According to LAK on r²SCAN geometries, an O atom (bonded to 2 In and 1 Ga; 3.90 Å from the defect) at interstitial H (charge -1; as a hydroxyl; nearest metals Zn at 2.4 Å, Ga at 2.4 Å, Zn at 2.5 Å, In at 2.7 Å and In at 2.8 Å) in InGaZnO4 (amorphous) (remark: such values missed their lab check; a learned potential made the glass; metals trap two of the electrons, and in HSE06 such forms are almost never as stable as charge +1) has a ¹⁷O quadrupole coupling constant (C_Q) of 3.69 MHz.